Computed values

formula, symmetry, method, (ρλ)_max (worst transport axis) [×10⁻¹⁶ Ω m²]
Mo2SiV, Ama2, r2SCAN, 13.7